Calculated properties

KNaPb2O3 (C2) by HSE06 with spin-orbit coupling => Rashba parameter at the valence band maximum (HSE06) 0.41 eV Å, HSE06 overall share of conduction-band-edge spins along a single axis 41 %, E<sub>g</sub>^dir − E<sub>g</sub> (HSE06+SOC) 0.02 eV, overall proportion of VBM spin polarization along one axis from HSE06 60 %, HSE06 VBM valley splitting 0.000 meV
Bi<sub>2</sub>InAlSe<sub>5</sub> (P3m1, trigonal) by HSE06 with spin-orbit coupling => Rashba parameter at the valence band maximum (HSE06) 1.28 eV Å, HSE06 overall share of conduction-band-edge spins along a single axis 50 %, E<sub>g</sub>^dir − E<sub>g</sub> (HSE06+SOC) 0.00 eV, overall proportion of VBM spin polarization along one axis from HSE06 50 %, HSE06 VBM valley splitting 0.000 meV
tetragonal Ag<sub>2</sub>HgI<sub>4</sub> by HSE06 with spin-orbit coupling => Rashba parameter at the valence band maximum (HSE06) 0.06 eV Å, HSE06 overall share of conduction-band-edge spins along a single axis 50 %, E<sub>g</sub>^dir − E<sub>g</sub> (HSE06+SOC) 0.00 eV, HSE06 VBM valley splitting 0.000 meV